* CuHg2BSe4 [I-42m]: BSE on r2SCAN linear dichroism of the B K edge 5.74 Mb